## monoclinic InGa₂Al₃As₂P₄ [Cm]
PBEsol results
mean As–neighbor distance (4 nearest neighbors): 2.452 Å
mean P–neighbor distance (4 nearest neighbors): 2.410 Å

## RuPdSi4 [R-3m], (11-20) surface, 6.0 Å film
PBE results
work function Φ: 4.64 eV